DFT-r2SCAN run on monoclinic Ga1 Ge2 O7 Sc1 [C2, #5] finished: Ga-site bond length averaged over the 6 nearest neighbours = 2.003 angstrom
HSE03 run on tetragonal Pd5 Sn7 [I4mm, #107] finished: density of states within about 0.4 eV of the Fermi energy = 0.320 states/eV per atom
PET-OMat-S (machine-learned potential) run on tetragonal Hf1 In1 Ir2 [P4/mmm, #123] finished: ΔHf = -0.6 eV per atom
MACE-MPA-0 (machine-learned potential) run on InCu2Ga3O6 [C2/m] finished: Voigt–Reuss–Hill shear modulus = 50.71 GPa, Young's modulus E in the Hill approximation = 134.1 GPa, maximum phonon frequency at Γ (simulation cell) = 559.5 1/cm, Poisson's ratio (Voigt–Reuss–Hill average) = 0.322, isotropic aggregate VP = 5.566 km s⁻¹, transverse wave speed cT in a polycrystalline solid = 2.851 km s⁻¹
DFT-HSE06 run on CaCu4As2 [R-3m] finished: cell volume per atom = 16 Å3/atom
DFT-HSE06 run on monoclinic H1 K1 O2 Se1 [P21/m, #11], on the lattice of KSeO2F finished: calculated bandgap = 4.1 eV
vdW-DF-C09 run on L10 PdZn [P4/mmm, #123] finished: density of states within about 0.4 eV of the Fermi energy = 0.320 states/eV per atom
PET-OMat-S (machine-learned potential) run on InHfSb [P4/nmm] (remark: without LO-TO splitting) finished: highest Γ-point phonon frequency = 171 1/cm
r²SCAN+D3(BJ) run on rhombohedral Au1 Gd1 S1 Te1 [R-3m, #166] finished: cell volume per atom = 27 Å3/atom
DFT-HSE06 run on orthorhombic Al3 P2 Sb1 [Imm2, #44] finished: calculated bandgap = 1.3 eV
PET-OMAD-S (machine-learned potential) run on monoclinic Cd2V2O7 (cadmium pyrovanadate) [C2/m, #12] finished: B0 = 91 GPa
PET-OMAD-S (machine-learned potential) run on orthorhombic Ge1 S1 Se1 [I212121, #24] finished: cell volume per atom = 25 Å3/atom
DFT-r2SCAN run on tetragonal Ag2 Cu1 Mo2 [I4mm, #107] finished: ΔHf = 0.4 eV per atom
DFT-PBEsol run on ZnSiN2 [R-3m] (remark: without LO-TO splitting) finished: highest Γ-point phonon frequency = 723 1/cm
rVV10 run on Bi2S2Te [C2/m], +0.75% uniaxial strain along [100] (remark: doubtful: it relaxed to a cell whose proportions differ from the given one's by over 8%) finished: calculated direct band gap = 0.915 eV
vdW-DF run on rhombohedral S1 Sc2 Te1 [R3m, #160] (remark: doubtful: the average over energy may be far from the value at the Fermi level itself, and can even change the other way) finished: density of states within about 0.2 eV of the Fermi energy = 0.295 states/eV per atom
DFT-HSE06 run on tetragonal Ag1 Ir1 Ti2 [P4/mmm, #123] finished: cell volume per atom = 16 Å3/atom
DFT-PBEsol run on monoclinic In2 N5 Sc3 [C2/m, #12] finished: wavenumber of the lowest-lying optical phonon at the Brillouin zone centre (negative if imaginary) = 113.3 1/cm, orientationally averaged electronic relative permittivity εr,∞ = 9.320, κl,avg (300 K) = 10.16 W/(m K), orientation-averaged phonon thermal conductivity at 300 K for isotopically pure material = 10.17 W/(m K), static refractive index n(0) averaged over directions = 3.053
PBE0 run on orthorhombic As1 Ca1 Cl1 Mg3 Se2 [Immm, #71] finished: transverse wave speed cT in a polycrystalline solid = 3.019 km s⁻¹, θD^el = 353.7 K
DFT-r2SCAN run on VRu2Hg [Fm-3m], at 10 GPa finished: calculated bandgap = 0.0 eV
PET-OMAD-S+D3(BJ) (machine-learned potential) run on bromellite (beryllium oxide), -1% biaxial strain in the (10-10) plane finished: κl,avg (300 K) = 414.2 W/(m K), lattice thermal conductivity perpendicular to the c axis at 300 K = 412.8 W/(m K), κL along the c axis at 300 K = 417.1 W/(m K), orientation-averaged phonon thermal conductivity at 300 K for isotopically pure material = 422.2 W/(m K); vs expt.: unstrained BeO (P63mc): thermal conductivity = 220 W/(m K), thermal conductivity = 2.2 W/(cm K) (ceramic, 99.5% BeO); unstrained BeO (bromellite, P63mc): thermal conductivity = 370 W/(m K) (in the basal plane)
DFT-r2SCAN run on orthorhombic As2 Mo1 Ta1 [Imm2, #44] (remark: without LO-TO splitting) finished: highest Γ-point phonon frequency = 280 1/cm
DFT-PBEsol run on orthorhombic Ag1 Ni2 Sn1 [Cmcm, #63] finished: ΔHf = -0.1 eV per atom
DFT-HSE06 run on tetragonal Au1 Cu2 In1 [I-4m2, #119] finished: cell volume per atom = 16 Å3/atom
DFT-HSE06 run on rhombohedral In1 La1 Te2 [R3m, #160] finished: calculated direct band gap = 2.009 eV, harmonic mean of the directional hole effective masses = 0.224 m_e
DFT-HSE06 run on rhombohedral Au6 F8 Sr1 [R-3, #148] finished: calculated bandgap = 0.8 eV
DFT-HSE06 run on tetragonal Al3 Ba1 Zn1 [I4mm, #107] finished: elastic tensor component C33 = 92.84 GPa, elastic tensor component C44 = 54.40 GPa, Poisson's ratio (Voigt–Reuss–Hill average) = 0.182, isotropic aggregate VP = 5.186 km s⁻¹, transverse wave speed cT in a polycrystalline solid = 3.234 km s⁻¹, θD^el = 374.2 K
PET-MAD-S 1.6 (machine-learned potential) run on tetragonal Au2 Ga1 La1 Ti1 [I-4m2, #119] finished: B0 = 107 GPa
PET-OMAD-S (machine-learned potential) run on tetragonal C1 Ge13 [I-4m2, #119], +2% biaxial strain in the (001) plane, other dimensions held (remark: without LO-TO splitting) finished: highest Γ-point phonon frequency = 445 1/cm
DFT-r2SCAN run on triclinic Ga1 O1 P1 S3 [P1, #1], -1.2% uniaxial strain along [001] finished: unit cell dimension a = 5.248 angstrom, lattice parameter b = 5.621 angstrom, unit cell dimension c = 5.611 angstrom, crystal density = 2.816 g cm⁻³, average nearest-neighbour interatomic distance = 1.855 angstrom, shortest S–neighbor distance in the first coordination shell = 2.041 angstrom
DFT-HSE06 run on rhombohedral Cs1 Ir1 S2 [R-3m, #166] finished: calculated direct band gap = 2.502 eV
PET-OMat-S (machine-learned potential) run on tetragonal Ge1 Rh4 Ti1 Zn2 [P4/mmm, #123] (remark: without LO-TO splitting) finished: highest Γ-point phonon frequency = 273 1/cm